Computed values

- Cd6S2SeTe3 in P3m1, +2% uniaxial strain along [0001]: mTASK calculated bandgap energy 1.49 eV